Task: estimate the PBE0-D3(BJ) result for the gas-phase reaction SnI4 + H2S → SnI3(SH) + HI (remark: not checked against measurements; the barrier from the reactants' complex may be much higher).
Answer: enthalpy of activation at 298 K (one step, relative to separated reactants) 77.1 kJ/mol and ΔS_act at 298 K, 1 bar (one step, reactants at infinite separation) -137 J/(mol K)

Q: What does r²SCAN-D4//PBE0-D3(BJ) give for the gas-phase reaction VBr4 + H2O → VBr3(OH) + HBr (remark: not checked against measurements; the barrier from the reactants' complex may be much higher)?
A: The enthalpy of activation at 298 K (one step, relative to separated reactants) is 32.8 kJ/mol.

Task: estimate the CCSD(T)//PBE0-D3(BJ) result for the gas-phase reaction AlH(CH3)Cl → Al(CH3) + HCl (remark: the same calculation in ωB97M-V missed its lab check on main-group barriers).
Answer: activation enthalpy at 298 K (one step) 298.7 kJ/mol

Q: What does ωB97M-V//ωB97X-D3(BJ) give for the gas-phase ligand exchange Ta(CH3)3Cl2 + Si2H6 → TaH(CH3)2Cl2 + CH3SiH2SiH3 (remark: not checked against measurements)?
A: The enthalpy barrier at 298 K with respect to the free reactants on the singlet potential energy surface is 111.9 kJ/mol.

Q: What does rev-vdW-DF2//PBE0-D3(BJ) give for the gas-phase reaction Al(CH3)2Cp → Al(cyclo[CCHCHCHCH])(CH3) + CH4 (remark: the same calculation in ωB97M-V missed its lab check on main-group barriers)?
A: The activation enthalpy at 298 K (one step) is 251.6 kJ/mol.

Task: estimate the ωB97M-V//PBE0-D3(BJ) result for the gas-phase reaction V(OMe)4 + H2O → V(OH)(OMe)3 + MeOH (remark: not checked against measurements; the barrier from the reactants' complex may be much higher).
Answer: enthalpy of activation at 298 K (one step, relative to separated reactants) 17.6 kJ/mol, one-step Gibbs free energy barrier at 298 K and 1 bar relative to the separated reactants 67 kJ/mol, one-step Gibbs free energy barrier at 500 K and 1 bar relative to the separated reactants 98 kJ/mol and one-step Gibbs free energy barrier at 700 K and 1 bar relative to the separated reactants 128 kJ/mol

Q: What does ωB97M-V//ωB97X-D3(BJ) give for WO2Cl2 + Si2H6 → WH(O)2Cl + SiH3SiH2Cl (gas-phase ligand exchange) (remark: not checked against measurements)?
A: The enthalpy barrier at 298 K with respect to the free reactants on the singlet potential energy surface is 99.6 kJ/mol.

Task: estimate the ωB97M-V//ωB97X-D3(BJ) result for AlCl3 + SiH(CH3)3 → AlHCl2 + SiCl(CH3)3 (gas-phase ligand exchange) (remark: not checked against measurements).
Answer: enthalpy barrier at 298 K with respect to the free reactants on the singlet potential energy surface 38.1 kJ/mol

Q: What does ωB97M-V//ωB97X-D3(BJ) give for the gas-phase addition Ta((CH3)3CN)(N(CH3)2)3 + SiH4 → TaH(SiH3NC(CH3)3)(N(CH3)2)3 (remark: not checked against measurements)?
A: The enthalpy barrier at 298 K with respect to the free reactants on the singlet potential energy surface is 42.2 kJ/mol.

Q: What does PBE0-D3(BJ)//ωB97X-D3(BJ) give for the gas-phase reaction RuO4 + SiF(OH)(OSiH3)2 → RuO3(OSiF(OSiH3)2)(OH) (second reactant: a molecular model of a silanol beside a fluoride; surface modeled: silica) (remark: not checked against measurements)?
A: The enthalpy barrier at 298 K with respect to the free reactants on the singlet potential energy surface is 109.5 kJ/mol.

Q: What does PBE0-D3(BJ) give for the gas-phase reaction GaH2(vinyl) → GaH + C2H4 (remark: not checked against measurements)?
A: The enthalpy of activation at 298 K (one step) is 245.4 kJ/mol and the molar entropy of activation for one step at 298 K and 1 bar is 7 J/(mol K).

Q: What does CCSD(T)//PBE0-D3(BJ) give for the gas-phase reaction Hf(MeCp)2Me(OMe) + HF → Hf(MeCp)2F(OMe) + CH4 (remark: not checked against measurements; the barrier from the reactants' complex may be much higher)?
A: The enthalpy of activation at 298 K (one step, relative to separated reactants) is 13.0 kJ/mol.

Task: estimate the ωB97M(2)//PBE0-D3(BJ) result for the gas-phase reaction SnH3(SiMe3) → SnH2 + SiHMe3 (remark: not checked against measurements).
Answer: enthalpy of activation at 298 K (one step) 126.6 kJ/mol

Task: estimate the PBE0-D3(BJ)//ωB97X-D3(BJ) result for the gas-phase abstraction Ru(C2H5)Cp(CO)2 + NH2 → Ru(CH3CH)Cp(CO)2 + NH3 (remark: the same calculation in ωB97M-V missed its lab check on activation energies).
Answer: activation enthalpy ΔH‡ at 298 K for the doublet pathway from isolated reactants -7.6 kJ/mol

Task: estimate the ωB97M-V//PBE0-D3(BJ) result for the gas-phase reaction BCl2(NHiPr) → BCl2(NH2) + propene (remark: not checked against measurements).
Answer: enthalpy of activation at 298 K (one step) 322.9 kJ/mol, Gibbs activation energy of the one-step reaction at 298 K and 1 bar 319 kJ/mol, Gibbs activation energy of the one-step reaction at 500 K and 1 bar 317 kJ/mol and Gibbs activation energy of the one-step reaction at 700 K and 1 bar 314 kJ/mol

Task: estimate the ωB97M(2)//PBE0-D3(BJ) result for the gas-phase reaction Al(CH3CH(CH3)O)Cl2 → Al(CH3)Cl2 + CH3CHO (remark: the same calculation in ωB97M-V missed its lab check on main-group barriers; the saddle lies below the separated products).
Answer: activation enthalpy at 298 K (one step) 147.5 kJ/mol